Calculated properties

| Crystal | System | Method | Remark | Result |
|---|---|---|---|---|
| standard-density a-SiO2 network prepared by the bond-switch technique | one H2 molecule, guest in the most stable position of one cell, its centre 2.99 Å from the nearest atom of the empty glass, nearest guest–host pair H–O at 2.64 Å | r2SCAN on r2SCAN+rVV10 geometries | not checked against measurements; the glass is a bond-switching model | gas insertion energy E_ins (w.r.t. the free gas, negative for binding) -0.04 eV |
| rhombohedral P | structure optimized with r2SCAN | PBEsol + Boltzmann transport with a constant mean free path | the same calculation in r2SCAN missed its lab check; without dispersion, so weakly bound layers or chains may lie too far apart; the mean Hall coefficient's sign depends on the scattering that is assumed | low-field Hall coefficient R0 for H ∥ a at T = 295 K -5.79 ×10⁻¹⁰ m³/C; ordinary Hall resistivity per unit field ρH/B at 295 K for weak B along c (negative for electron-like conduction) -11.4 ×10⁻¹⁰ m³/C; ordinary Hall effect (OHE) coefficient averaged over orientations at 295 K (weak field, negative for electrons) -7.65 ×10⁻¹⁰ m³/C |
| clean (110) surface of molybdenum | reaction Mo(CO)6 → Mo(CO)5* + CO* at a full inhibitor layer of HCOOH (bound by HCOOH → CHO2* + ½ H2; 7.2 per nm²), less one molecule per cell,, supercell area 1.54 nm², p_gas = 10 Pa | transition-state theory on optB88-vdW//r2SCAN+rVV10 | not checked against measurements; from a constrained structure, not a true saddle; the inhibitors move aside, over an unknown barrier; the top may be a constrained point on the way into the layer; with estimated vibrations | log10[k(250 °C)/s⁻¹] for the adsorbed precursor state reacting -6.5 |
| amorphous HfO2 bearing 6.7 OH per nm², with adsorbed Si2Cl6 | intact molecule, surface coverage 0.84 nm^-2 | RPBE-D3//r2SCAN+rVV10 | not checked against measurements; one small patch, and a learned potential made the glass; at best metastable, as a reacted form is lower in r2SCAN+rVV10 | energy of adsorption, negative when adsorption is favorable -1.17 eV |